Calculated properties

PBEsol predicts that a Ba atom occupying a Lu lattice site in C-type Lu2Si2O7 (1 of 6 replaced) has a substitution energy E_sub of 4.28 eV.

PBEsol predicts that ordered FeAsSb0.75P0.25 (space group Cm, No. 8) has an enthalpy of formation of -0.22 eV atom⁻¹.

PBEsol predicts that the (11-20) surface of ZnBi2O6 (space group P-31m) (10.9 Å film) has a VBM depth below vacuum of 7.70 eV.

r²SCAN+rVV10 predicts that Ti6CN2O3 (space group P-1, No. 2) has a DOS within ~0.4 eV of EF of 0.399 states/eV per atom.

LDA predicts that the (100) surface of Pb3SnSe4 (space group I4/mmm) (6.1 Å film) (remark: doubtful: it includes the strain energy of another functional's geometry) has a surface energy of 0.22 J/m^2.

optB86b-vdW predicts that FeB-type ZrGe (remark: doubtful: it includes the strain energy of another functional's geometry) has an enthalpy of formation of -0.85 eV atom⁻¹.

HSE06 gives a neutral Fe vacancy (site 4 of 4) in Fe13Si3 (space group Pm-3m) (32-atom cell) a DOS within ~0.4 eV of EF of 0.350 states/eV per atom, a spin polarization around the Fermi energy of -30.24 %, a net μ_spin per cell of 65.59 Bohr magnetons and a largest on-site spin moment of 3.099 Bohr magnetons.

r2SCAN predicts that the (100) surface of Sc3PdO (space group I4/mcm) (6.0 Å film) has a DOS within ~0.2 eV of EF of 0.856 states/eV per atom.

r2SCAN gives the (11-20) ScZnIn surface (space group P63mc, No. 186) (8.9 Å thick film) a surface energy of 1.38 J/m^2.

GFN1-xTB (tight binding) predicts that Zr substituting for Nb (site 1 of 2) in Nb3S4 (space group P-3m1) (1 in 12) has a DOS within ~0.4 eV of EF of 1.105 states/eV per atom.

LDA gives Ti8FeCoRh2 (space group I4/mmm) a DOS within ~0.4 eV of EF of 0.950 states/eV per atom.

HISS predicts that the (100) ordered SnS0.2Se0.8 surface (space group I4/mmm, No. 139) (8.4 Å thick film) has a VBM depth below vacuum of 5.10 eV.